Calculated properties

Task: estimate the r²SCAN+U+rVV10 result for Na3Li3CrBr8 in C2/m.
Answer: nearest neighbours (Cr–Br) 2.59 Å, nearest neighbours (Li–Br) 2.72 Å and nearest neighbours (Na–Br) 2.89 Å

Q: What does r2SCAN give for CoCr2B2 in Cmmm?
A: The resistivity times mean free path along worst axis is 20.6 ×10⁻¹⁶ Ω m² and the spin polarisation of current is -23 %.

Task: estimate the r²SCAN+rVV10 result for AmLaI4 in C2/c.
Answer: field gradient Vzz (La) -9.60 ×10²¹ V/m², field gradient's asymmetry (La) 0.50, quadrupole coupling size (La) 47.8 MHz and highest NQR line (La) 9.98 MHz

Q: What does r²SCAN+rVV10 give for Ba2Ag4GeBi3 in P-4m2?
A: The resistivity times mean free path along worst axis is 47.0 ×10⁻¹⁶ Ω m².

Q: What does r2SCAN give for Fe2K3H9 in P6_3/mmc?
A: The mean Bader charge (K) is 0.82 e, the mean Bader charge (Fe) is 0.70 e and the mean Bader charge (H) is -0.43 e.

Task: estimate the r2SCAN result for In7Ag2La3 in R-3m.
Answer: field gradient Vzz (Ag) -2.24 ×10²¹ V/m² and field gradient's asymmetry (Ag) 0.00

Task: estimate the r2SCAN result for Al2Cu9Ca3 in Immm.
Answer: reflectance (450 nm) 56 %, reflectance (550 nm) 60 %, reflectance (633 nm) 70 % and reflectance (650 nm) 72 %

Q: What does r²SCAN+rVV10 give for PaI5Br in Imm2?
A: The volume is 47.5 Å³ per atom.

Task: estimate the r2SCAN result for Mo4AlRb5O16 in P1.
Answer: volume 19.3 Å³ per atom

Q: What does r2SCAN give for Au4ZrMg in Cmmm?
A: The plasma frequency is 4.24 eV, the rms Fermi velocity is 6.14 ×10⁵ m/s, the resistivity times mean free path is 18.6 ×10⁻¹⁶ Ω m², the lowest plasma frequency is 3.90 eV, the highest plasma frequency is 4.73 eV and the resistivity times mean free path along best axis is 15.3 ×10⁻¹⁶ Ω m².

Task: estimate the HSE06 result for VZn2AcN4 in I-42m.
Answer: theoretical band gap 2.38 eV

Task: estimate the r2SCAN result for In3PtSr3 in C2/m.
Answer: states at the Fermi level 0.58 per eV per atom

Task: estimate the r2SCAN result for Al7NiY2 in I4_1md.
Answer: permittivity at 633 nm (ε1) -3.1 and permittivity at 633 nm (ε2) 28

Q: What does r2SCAN give for Zr8C4ON3 in R-3m?
A: The bulk modulus is 239 GPa.

Task: estimate the r2SCAN result for Pt3Mg3Sc in Cmmm.
Answer: formation energy -0.88 eV per atom

Task: estimate the r2SCAN result for TlCu4Se3 in P4/mmm.
Answer: mean Bader basin volume (Tl) 28.7 Å³, mean Bader basin volume (Cu) 13.3 Å³ and mean Bader basin volume (Se) 24.5 Å³